Computed values

crystal, case, theory, remark, shortest Al(adsorbate)-W(surface) bond length [Å], shortest Cl(adsorbate)-W(surface) bond length [Å], maximum adsorption-induced Al–Cl bond length change [Å]
otherwise bare (001) surface of tetragonal β-Mo2N-type W2N with adsorbed AlCl3, "coverage 0.68 per nm², intact", r²SCAN+rVV10, "the surface is metastable, as it has a lower form; at best metastable, as a reacted form is lower in r2SCAN+rVV10", 2.69, 2.48, 0.317